Zr9Mo4Ir (space group P63/mmc) by DFT (r2SCAN) → L* value 81, CIELAB red-green coordinate a* 1, CIE 1976 b* coordinate 1, C* 2